First-principles data

PF5 adsorbed on α-cristobalite SiO2(101) with 4.9 single silanols per nm², coverage 0.61 per nm², reacted: split into POHF4 (with OH from the surface, unbound) and F (on Si), 1 P-F bond opened / HSE06-D3//r2SCAN+rVV10 (remark: the same calculation in r2SCAN+rVV10 missed its lab check; other products may be lower) / reactive adsorption energy from the gas (negative if exothermic): -1.11 eV